| Compound | Case | Theory | Remark | Mean length of the stretching bonds [Å] |
|---|---|---|---|---|
| SiO$_2$(101) (α-cristobalite, 4.9 single silanols/nm²) | band of the Si-O stretch of OH bonded to Si (mixed with the motion of the slab's own bonds; the higher in wavenumber of 2 such; one mode per cell) at the reacting site after the step O-HfI3* + H2S → O-HfI2(SH)* + HI (earlier: HfI4 binds at O-H and loses I as HI), 1.6 nm² cell | rev-vdW-DF2 | the product may have lower forms | 1.625 |